CsCeCdSe3 in #63, I(Se) (4-fold site), 1 of 18 replaced by DFT (PBEsol) (remark: doubtful: the moment doesn't fit the electron count, so bands are partly filled on this k-mesh) -> net spin moment of the cell 6.75 μB, largest spin moment on one atom 1.062 μB
Cs2MnF5 in P4/mmm, Mg substituting for Mn, 1 in 4 by DFT (PBEsol) (remark: not the ground state) -> net spin moment of the cell 11 μB, largest spin moment on one atom 3.156 μB
chalcopyrite AgAlS2, Pt(Al), 1 of 10 replaced by WC -> net spin moment of the cell 2.997 μB, largest spin moment on one atom 1.096 μB
In5Ga2AlN8 in #156, Vac(N)[0] (site 7 of 8), 48-atom host supercell by DFT (PBEsol) (remark: doubtful) -> net spin moment of the cell 0.110 μB, largest spin moment on one atom 0.008 μB
MgMnBi2S4Br2 in C2/m, neutral Br vacancy, 30-atom cell by EV93 (remark: not the ground state; doubtful: the moment doesn't fit the electron count, so bands are partly filled on this k-mesh) -> net spin moment of the cell 14.56 μB, largest spin moment on one atom 4.365 μB
M-type GdTaO4 in C2/c, Se substituting for Ta, 1 in 4 by r2SCAN meta-GGA -> net spin moment of the cell 27 μB, largest spin moment on one atom 6.751 μB
zinc-blende BeS in #216, Sn(S), 1 of 16 replaced by PBEsol+SOC (remark: doubtful: the moment doesn't fit the electron count, so bands are partly filled on this k-mesh) -> net spin moment of the cell 1.877 μB, largest spin moment on one atom 0.537 μB, largest orbital moment on one atom, in size 0.220 μB
L12 CrPt3 in Pm-3m, Ta substituting for Cr, 1 in 8 by DFT-LDA (remark: doubtful) -> net spin moment of the cell 18.95 μB
RbCuO in #139, Sr(Rb), 1 of 12 replaced by DFT (PBEsol) (remark: doubtful) -> net spin moment of the cell 0.237 μB, largest spin moment on one atom 0.005 μB
Zr2N2O in C2/m, neutral Zr vacancy (6-fold site), 30-atom cell by r2SCAN meta-GGA -> net spin moment of the cell 4 μB, largest spin moment on one atom 0.785 μB
rock-salt CdS in Fm-3m, V substituting for Cd, 12.5% V by r2SCAN meta-GGA -> net spin moment of the cell 2.962 μB, largest spin moment on one atom 2.633 μB
CaMgSc4O8 in #160, Vac(Sc)[0] (6-fold site), 28-atom host supercell by TASK -> net spin moment of the cell 3 μB, largest spin moment on one atom 0.707 μB
BaAl2Ti2O8 in #147, Ge(Al), 1 of 4 replaced by DFT (PBEsol) -> net spin moment of the cell 1 μB, largest spin moment on one atom 0.243 μB
CoNi4Cu3 in #156, Ag(Cu) (next to 3 Co and 9 Cu), x_Ag = 16.7% by TASK (remark: doubtful: differences from other cells or methods may come from unequal k-meshes, smearings or other settings) -> net spin moment of the cell 8.814 μB
Sc2Mn2O7 in Fd-3m, Cd substituting for Sc, 1 in 8 by r2SCAN meta-GGA -> net spin moment of the cell 23 μB, largest spin moment on one atom 2.677 μB
Cs2Mn3Se4 in Ibam, neutral Mn interstitial, 36-atom cell by r2SCAN meta-GGA (remark: not the ground state) -> net spin moment of the cell 63 μB, largest spin moment on one atom 4.498 μB
TlCoCl3 in P63/mmc, neutral O interstitial, 30-atom cell by HSE06 hybrid DFT -> net spin moment of the cell 18 μB, largest spin moment on one atom 2.695 μB
SrCa3Sn4O12 in #6, In(Sn) (site 2 of 2), 1 of 8 replaced by TPSS -> net spin moment of the cell 1 μB, largest spin moment on one atom 0.134 μB
Cu2MoTe4 in #82, Mo(Cu)[0], 35-atom host supercell by r²SCAN+rVV10 -> net spin moment of the cell 1 μB, largest spin moment on one atom 0.675 μB
cubic double perovskite Sr2AlTaO6, In(Ta), 1 of 4 replaced by r2SCAN meta-GGA (remark: doubtful) -> net spin moment of the cell 1.991 μB
Rb2LiTiCl6 in P-3m1, neutral Rb interstitial, 30-atom cell by r2SCAN meta-GGA -> net spin moment of the cell 4 μB, largest spin moment on one atom 1.108 μB
wolframite-type MgWO4, Co(W), x_Co = 12.5% by DFT (PBEsol) -> net spin moment of the cell 3 μB, largest spin moment on one atom 1.382 μB
HfSiO4 in I41/amd, Na substituting for Hf, 25% Na by DFT (PBEsol) -> net spin moment of the cell 3 μB, largest spin moment on one atom 0.394 μB
Na2NiPbO4 in #10, H(i)[0], 32-atom host supercell by r²SCAN+rVV10 -> net spin moment of the cell 8.944 μB, largest spin moment on one atom 1.683 μB
CaN6 in Fddd, Se substituting for N (2-fold site), 1 in 36 by r²SCAN+rVV10 -> net spin moment of the cell 1 μB, largest spin moment on one atom 0.313 μB
MnCoPtZn in F-43m, Au substituting for Co, 1 in 8 by DFT (PBEsol) (remark: doubtful) -> net spin moment of the cell 35.32 μB
AsO2, P(O) (site 1 of 3) in a sheet, 1 of 16 replaced by DFT (PBEsol) -> net spin moment of the cell 1 μB, largest spin moment on one atom 0.359 μB
LiBa2AgP2 in #187, Pd(Li), 1 of 4 replaced by r2SCAN meta-GGA (remark: doubtful) -> net spin moment of the cell 0.336 μB, largest spin moment on one atom 0.098 μB
cubic AlN in #216, Mo(Al), 1 of 16 replaced by MS-B86bl -> net spin moment of the cell 3.001 μB, largest spin moment on one atom 1.968 μB
Cs4HBr3 in #65, Te(Br) (site 1 of 2), x_Te = 16.7% by r²SCAN+SOC (remark: doubtful: the moment doesn't fit the electron count, so bands are partly filled on this k-mesh) -> net spin moment of the cell 0.646 μB, largest spin moment on one atom 0.288 μB, largest orbital moment on one atom, in size 0.065 μB
ordered Sn0.75Ge0.25O2 in #8, Vac(Sn)[0] (site 1 of 3), 36-atom host supercell by DFT (PBEsol) -> net spin moment of the cell 4 μB, largest spin moment on one atom 0.645 μB
LaLuNb2O8 in #3, Cl(O) (site 1 of 4), 1 of 16 replaced by r²SCAN-L -> net spin moment of the cell 1 μB, largest spin moment on one atom 0.694 μB